Computed values

r2SCAN gives CaY3C6 (R3c) a formation energy of -0.3 eV per atom. derived from displacements and Berry phases for the dielectric response (r2SCAN+U) predicts that SrLaGd2Cu2TaO10 (P-1) has a mean polar phonon frequency of 43 cm⁻¹. r2SCAN0 gives Cs3ReO5 (P2_12_12_1) a volume per atom of 25 Å³ per atom. r2SCAN gives B2P2O7F2 (R-3) a high-frequency dielectric constant of 2.34, a minimum optical phonon frequency at q = 0 of 118 cm⁻¹ and a highest zone-centre phonon wavenumber with the longitudinal-optical (LO) correction of 1338 cm⁻¹. Boltzmann equation in the hybrid HSE06 predicts that BaLu2O4 (Cmcm) has a fraction of the lattice thermal conductivity due to wave-like tunneling at room temperature with the HSE06 hybrid functional of 5.00 %, a ratio of κL along the most conductive direction to that along the least conductive at room temperature (Boltzmann transport, HSE06) of 1.65, a phonon thermal conductivity κph in the direction where it is lowest, from the Boltzmann equation with HSE06 at room temperature of 5.62 W/m·K, a mean relative phonon linewidth at room temperature (HSE06) of 2.5 % and an average lattice thermal conductivity at room temperature from the Boltzmann transport equation (HSE06) of 6.95 W/m·K. HSE06 gives MnGa4As4Se (R3m) a formation energy of -0.5 eV per atom. PBEsol gives BaTa3S7 (P-6) (remark: the magnetic order is undecided) a magnetic moment of 0.0 Bohr magnetons per atom. HSE06 predicts that TmScRh2Te2 (P2_1/m) (remark: 4f levels left out) has a theoretical bandgap of 0.0 eV. r2SCAN+rVV10 gives Al4AsP3 (Amm2) a bulk modulus B of 88 GPa. r2SCAN predicts that GaGeCN (P3m1) has a formation energy of -0.1 eV per atom. G0W0@r2SCAN gives IrGa2 (Fm-3m) a hot-electron lifetime at 2 eV (G0W0) of 6.6 fs, a hot-electron inelastic mean free path at 2 eV calculated with G0W0 of 7.3 nm, a hot-electron inelastic mean free path at 5 eV calculated with G0W0 of 2.1 nm, a τh at 2 eV (G₀W₀) of 9.1 fs and a hole IMFP at 2 eV (G0W0) of 3.2 nm. PBEsol gives Ti9Ge4Si3 (I-42m) a formation energy of -0.7 eV per atom. Boltzmann equation in r2SCAN gives Zr6Ta2O17 (Ima2) (temperature: 300) a r2SCAN average phonon linewidth-to-frequency ratio at room temperature of 1.8 % and a ratio of coherence conductivity κc to total lattice thermal conductivity κL at room temperature (BTE with the r2SCAN functional) of 22.19 %. r2SCAN+rVV10 predicts that GeSiC2 (P-4m2) has a formation energy of 0.0 eV per atom. r2SCAN+U predicts that double perovskite Ba2NiMoO6 has a formation energy of -2.5 eV per atom. Boltzmann equation in the hybrid HSE06 gives iron trialuminide (P4_2/mnm) a coherence (tunnelling) conductivity normalised to total κL at room temperature (HSE06 + BTE) of 3.74 %, a ratio of κL along the most conductive direction to that along the least conductive at room temperature (Boltzmann transport, HSE06) of 1.24, a phonon thermal conductivity κph in the direction where it is lowest, from the Boltzmann equation with HSE06 at room temperature of 8.92 W/m·K, a mean ratio of phonon linewidth to phonon frequency at room temperature from the Boltzmann equation with HSE06 force constants of 0.97 % and an average lattice thermal conductivity at room temperature (HSE06) of 10.3 W/m·K. Experimentally, FeAl3 (C2/m) has a thermal conductivity of 7.95 W/(m K) (thin reaction layer between steel and cast Al).